DFT results

## alpha-zinc diphosphide, (101)-oriented surface, outermost layer ZnP, subsurface P, from the bulk band edges
r2SCAN results
conduction band minimum below the vacuum level: 3.89 eV

## Sc8CoCu2 (space group C2/m), (001) surface, ending in Sc over Sc and Cu
r2SCAN results
work function φ: 3.38 eV

## monoclinic SrCoGe2O6 (space group #15), (010)-oriented surface, outermost layer 2 O, subsurface Sr
r2SCAN+U results
local magnetic moment of the topmost Co atoms: 2.49 μB

## rhombohedral RbYO2 (space group #166), missing O atom, defect formation energy minimized over growth conditions
r2SCAN with HSE06 band edges results
remark: further charges may be stable
formation energy with the Fermi level at midgap: 1.06 eV

## HgGeSe (space group P21/m), (100) surface, ending in Hg over Se
r2SCAN+rVV10 results
γ_surf: 0.37 J/m²

## orthorhombic TiCuGe (space group #62), As in dilute solid solution
r2SCAN results
remark: it replaces Ge
solution energy at the solubility limit: 0.42 eV
ΔV: -0.1 Å³ per solute atom

## face-centered cubic lanthanum, (110)-oriented surface, outermost layer La, subsurface La
r2SCAN results
work function φ: 2.79 eV
experimental value: La (α, hexagonal, P63/mmc): work function 3.5 eV

## Al2Sn(BO3)2F2 (space group I41/amd), interstitial H, in the growth that favours it most
r2SCAN with HSE06 band edges results
formation energy with the Fermi level at midgap: 1.98 eV

## rocksalt manganese(II) oxide, neutral missing Mn atom, Mn-rich limit
r2SCAN+U results
formation energy: 2.66 eV

## orthorhombic InGa2N3 (space group #36), interstitial H, defect formation energy minimized over growth conditions
r2SCAN with HSE06 band edges results
formation energy with the Fermi level at midgap: 1.05 eV

## trigonal SrCa2Se3 (space group #164), missing Se atom, at (0, 0, 0.5) on the 1b Wyckoff position
r2SCAN+rVV10 with HSE06 band edges results
remark: further charges may be stable
emission linewidth at 300 K for electron capture by the +2 charge state: 0.39 eV

## monoclinic Li5NbO5 (space group #12), (110)-oriented surface, outermost layer half a plane of O, subsurface 2 Li, from the bulk band edges
HSE06 results
conduction band minimum below the vacuum level: 1.99 eV

## ferroelectric lithium niobate (space group #161), interstitial Ti
HSE06 results
ZPL energy for hole capture by the +3 charge state: 3.73 eV
reorganisation energy λ for hole capture by a centre of charge +3: 1.22 eV
avg. phonon energy (h⁺ capture at q = +3): 76 meV
lower limit of the Huang-Rhys parameter for hole capture at q = +3: 16.0
classical hole capture barrier (q = +3): 1.28 eV
vertical emission energy for radiative hole capture by the +3 state: 2.51 eV

## orthorhombic yttrium oxytungstate (space group #19), missing O atom, crystallographic site 4a located at 0.08, 0.84, 0.03
r2SCAN with HSE06 band edges results
remark: further charges may be stable
(+2/+1) charge transition level above the VBM: 3.96 eV
(+2/+1) charge transition level below the CBM: 1.02 eV
(+1/0) charge transition level above the VBM: 3.97 eV
(+1/0) charge transition level below the CBM: 1.02 eV

## stibnite antimony trisulfide, missing S atom, 4c site (0.2, 0.25, 0.31)
r2SCAN+rVV10 with HSE06 band edges results
remark: further charges may be stable
(+2/0) charge transition level above the VBM: 1.15 eV
(+2/0) charge transition level below the CBM: 0.68 eV

## monoclinic Na3Tm2InSe6 (space group #12), In-on-Tm antisite, defect formation energy minimized over growth conditions
r2SCAN+rVV10 with HSE06 band edges results
formation energy with the Fermi level at midgap: 0.02 eV

## trigonal InGaVF6 (space group #149), (0001)-oriented surface, outermost layer half a plane of In, subsurface 3 F
r2SCAN+U results
surface relaxation Δz of the outer In atoms (relative to the slab center, outward positive): -0.42 Å

## monoclinic KSi2P3 (space group #15), (001)-oriented surface, outermost layer P, subsurface K, from the bulk band edges
r2SCAN results
ionization potential (IP): 4.48 eV

## zincblende zinc sulfide, complex formed by a Cl-on-S substitution and a missing S atom
r2SCAN results
remark: the host may rearrange around Cl_S–v_S(0); the host may rearrange around Cl_S–v_S(-1)
(0/−1) charge transition level above the VBM: 2.15 eV

## tetragonal Ga4GeSb2Te (space group #121), interstitial H, defect formation energy minimized over growth conditions
r2SCAN+rVV10 with HSE06 band edges results
defect formation energy of the +1 charge state for EF at the valence band edge: 1.26 eV
defect formation energy of the -1 charge state for EF at the valence band edge: 2.06 eV

## hcp Hf (space group P63/mmc), (10-10) surface, ending in Hf over Hf
r2SCAN results
γ_surf: 2.07 J/m²

## stannite Cu2ZnGeSe4 (space group I-42m), neutral Se vacancy, Se-rich
r2SCAN results
formation energy before relaxation: 3.20 eV
change in net magnetic moment: 0.0 μB

## LaAgOTe (space group P4/nmm)
r2SCAN with HSE06 band edges results
p-type Fermi-level pinning energy relative to the valence band maximum: -0.72 eV
n-type doping limit (E_CBM − EF): 1.58 eV

## tetragonal AgAlSiSe4 (space group #82), P-on-Si substitution
r2SCAN+rVV10 with HSE06 band edges results
(+1/0) charge transition level above the VBM: 1.56 eV
(+1/0) charge transition level below the CBM: 1.38 eV
(0/−1) charge transition level above the VBM: 1.85 eV
(0/−1) charge transition level below the CBM: 1.09 eV